Computed values

HISS gives an As dangling bond (backed by one Al, one Ga and one In) with Se in place of the As near the interface of Al2O3 on As-terminated In0.5Ga0.5As(001) (1.1 Å into the In0.5Ga0.5As from interface 1, the upper As-terminated (001) face of In0.5Ga0.5As against Al2O3) (remark: one site in one model; shallow levels aren't counted) a stable charge across the gap of In0.5Ga0.5As of 0.00 e.